Compound  System  Theory  Remark  Result
Ti(NH3)F4*-to-Ti(NH2)(HF)F3* step over the N/Ti-terminated TiN(100) facet  -  rev-vdW-DF2  -  r(N···H) of the scissile bond in the transition structure 2.75 Å; length of the forming F-H bond in the transition state 0.94 Å; absolute value of the transition-state imaginary frequency, frozen slab 214 cm-1; q_Bader(ads) at the TS -0.77 e; ZPVE correction to the forward barrier height -0.08 eV
elementary step CH3NH2* → CH3NH* + H* on the N-terminated (10-11) surface of ε-phase TaN  -  rev-vdW-DF2  -  r(N···H) of the scissile bond in the transition structure 1.39 Å; absolute value of the transition-state imaginary frequency, frozen slab 1302 cm-1; q_Bader(ads) at the TS -0.38 e; ZPVE correction to the forward barrier height -0.20 eV
reaction NH* + O* → OH* + N* on Mo/N-terminated β-Mo2N(001)  -  rev-vdW-DF2  the barrier may be too low, as DFT didn't follow the whole path; a much lower path may exist  r(N···H) of the scissile bond in the transition structure 1.28 Å; length of the forming H-O bond in the transition state 1.17 Å; absolute value of the transition-state imaginary frequency, frozen slab 815 cm-1; q_Bader(ads) at the TS -1.63 e; ZPVE correction to the forward barrier height -0.10 eV
NH2NH* → NHNH* + H* on Ir(211)  -  rev-vdW-DF2  -  r(N···H) of the scissile bond in the transition structure 1.41 Å; absolute value of the transition-state imaginary frequency, frozen slab 1253 cm-1; q_Bader(ads) at the TS -0.19 e; ZPVE correction to the forward barrier height -0.23 eV
H transfer from adsorbed NH3 to adsorbed acac, giving Hacac* + NH2*, on Mo(111)  Hacac: acetylacetone (enol), acac: acetylacetonate  rev-vdW-DF2  -  r(N···H) of the scissile bond in the transition structure 1.43 Å; length of the forming O-H bond in the transition state 1.17 Å; absolute value of the transition-state imaginary frequency, frozen slab 1112 cm-1; q_Bader(ads) at the TS -1.50 e; ZPVE correction to the forward barrier height -0.14 eV
the reaction NH3* → NH2* + H* on Rh(111) precovered with 1.3 acac per nm²  1.57 nm² cell, acac: acetylacetonate  rev-vdW-DF2  -  r(N···H) of the scissile bond in the transition structure 1.68 Å; absolute value of the transition-state imaginary frequency, frozen slab 879 cm-1; q_Bader(ads) at the TS -0.13 e; ZPVE correction to the forward barrier height -0.26 eV